First-principles data

DFT (r2SCAN) run on ruthenium (P6_3/mmc), pair of substitutional titanium (replacing ruthenium) and interstitial hydrogen atoms, 3.29 Å pair in a 96-site cell, 3 host atoms common to both first shells, H–Ru coordination number 6 finished: minimum H-Ru distance = 1.92 angstrom